Computed values

NiAl in Pm-3m, rearranged defect that began as H on Al's site by GGA-PBEsol (remark: not checked against measurements; a host atom left its site as it relaxed) → relative formation energy of H (most stable site = 0) under extreme Ni-rich conditions, at which a native defect forms at no energy cost 0.61 eV, relative formation energy of H (most stable site = 0) under extreme Al-rich conditions, at which a native defect forms at no energy cost 1.94 eV, formation energy above that of the most favorable H site, for chemical potentials at the middle of their allowed range 1.11 eV
(2×1)-reconstructed Si$_{0.5}$Ge$_{0.5}$(100) with each dimer atom capped by a single Cl, O atom (in Cl2MoO2; bonded to Mo, and to Si of the surface) of reacted MoO2Cl2 (turned into Cl3MoO2 (with Cl from the slab, on Si)), 0.82 nm⁻² coverage by r2SCAN ΔSCF on r2SCAN+rVV10 geometries (remark: not checked against measurements; one random arrangement of the alloy; other products may be lower; less sure, as electrons probably drifted into a level that the hole pulls down) → chemical shift ΔE$_{b}$ of the oxygen 1s binding energy relative to oxygen bonded to molybdenum in MoO$_{2}$Cl$_{2}$ vapour -1.65 eV, core-hole screening part of the O 1s CLS relative to O bonded to Mo in an isolated MoO$_{2}$Cl$_{2}$ molecule -1.88 eV
Mo(110) (clean surface), Si atom (in C8H20N2Si; bonded to H and 2 N, and to 2 Mo of the surface) of reacted SiH2(NEt2)2 (split into C8H21N2Si (on Mo) and H (on Mo)), 0.65 nm⁻² coverage by PBEsol ΔSCF on r2SCAN+rVV10 geometries (remark: not checked against measurements; other products may be lower) → core-level Si 2p3/2 binding-energy shift (relative to Si bonded to 2 H and 2 N in gaseous SiH2(NEt2)2, after adding the adsorbate-free surface's work function) -0.76 eV
wurtzite gallium(III) nitride in P6$_{3}$mc, hexagonal, pair made of a Mg atom occupying a Ga lattice site and Li at an interstitial site, charge 0, atom: N with 1 Li at 1.94 Å, 3 Ga at 1.94 to 1.95 Å and 1 Mg at 2.11 Å, 1.9 Å from the defect by HSE06 ΔSCF on r2SCAN geometries (remark: such values missed their lab check) → binding-energy shift of the N 1s photoemission peak from its position in the defect-free material -0.33 eV
Si(100)-(2×1), with one F on each dimer atom, N atom (in C2H8NSi; bonded to 2 C and Si) of reacted SiH3(NMe2) (split into C2H8FNSi (with F from the slab, with no bond to the surface) and H (on Si)), coverage 0.85 per nm² by HSE06 ΔSCF on r2SCAN+rVV10 geometries (remark: not checked against measurements; other products may be lower) → core-level N 1s binding-energy shift (relative to N bonded to 2 C and Si in gaseous SiH3(NMe2)) 0.05 eV
2H-molybdenum ditelluride, Bi atom occupying a Mo lattice site, Δμ$_{i}$ = 0 for all elements, relative to the elemental phases by r2SCAN+rVV10 with HSE06 band edges (remark: not checked against measurements) → defect formation energy with E$_{F}$ halfway between the VBM and CBM 3.67 eV, preferred defect charge q with the electron chemical potential at mid-gap 0.00 e
hexagonal ZrB$_{2}$ (zirconium diboride) in P6/mmm, hexagonal, AlB$_{2}$-type crystal, [0001] tensile test, cell otherwise free to relax by r²SCAN → deformation energy ΔE at 15% strain in tension 223.9 meV per atom, deformation energy ΔE at 17.5% strain in tension 291.1 meV per atom, deformation energy ΔE at 20% strain in tension 363.3 meV per atom, deformation energy ΔE at 22.5% strain in tension 439.7 meV per atom, deformation energy ΔE at 25% strain in tension 519.2 meV per atom, deformation energy ΔE at 27.5% strain in tension 600.6 meV per atom
aqueous oxidation of the Si-Sb bond of SiH2(OH)-SbH2 (a cluster model of antimony-doped silicon) by H2O2 with NH3, microsolvated by 3 additional waters, 1 M etchant with its components preassociated, oxidation via a stepwise route by ωB97M-V/C-PCM//B3LYP-D4 (remark: this method missed its lab check; in ωB97M-V/SMD it lies below a neighboring minimum, so is no barrier from that side) → relative free energy of TS2 at 25 °C (Si-Sb cleavage, separated reactants taken as zero) 18.8 kJ/mol
α-cristobalite SiO$_{2}$(101) surface with 4.9 single silanol groups/nm², reaction O-Y(C5H5)2* + H2O → O-Y(C5H5)(OH)* + CpH (co-reactant's ligand exchange; following O-H* + YCp3 → O-Y(C5H5)2* + CpH; the grafted Y is bonded to one O and one OH of the surface), A$_{cell}$ = 1.63 nm² by r2SCAN+rVV10 → slab HOMO energy vs. vacuum after reaction (any gas-phase product removed) -6.21 eV, lowest unoccupied eigenvalue of the final-state slab (E$_{vac}$ = 0, any gas-phase product removed) -1.97 eV, post-step minus pre-step surface dipole moment per cell (outward positive, any released gas excluded) 0.01 e Å
wurtzite GaN co-doped with Zn (25% of cation sites) and Ge (25% of cation sites), zero stress, one Ga$_{24}$Zn$_{12}$Ge$_{12}$N$_{48}$ special quasirandom structure (SQS) by r2SCAN+rVV10 (remark: not checked against measurements) → ε$_{⊥}$(0) relative to c at fixed strain 10.44, static dielectric constant parallel to c at constant strain, ε$_{∥}$^S 11.29
unmodified copper (100), ordered monolayer of the amine C10H6F17N (R-NH2 → RNH2*, R = 1H,1H,2H,2H-perfluorodecyl), surface density 2.25 molecules per nm², 1 in each cell by optB88-vdW on rev-vdW-DF2 geometries (remark: this kind of calculation missed its lab check; such changes were mostly too negative; noisy by about 0.05 eV) → work function change upon coating -0.98 eV
amorphous In-Zn oxide (In:Zn = 1:2), In atom (bonded to 6 O; 3.70 Å from the defect) at interstitial H (charge +1; as a hydroxyl; nearest metals In at 2.5 Å, In at 2.5 Å, In at 2.6 Å, In at 2.7 Å and In at 3.5 Å) by LAK on r2SCAN geometries (remark: such values missed their lab check, which had only other elements; a learned potential made the glass; includes a lasting rearrangement of the glass) → ¹¹⁵In quadrupole coupling C_Q (eQV_zz/h) 174 MHz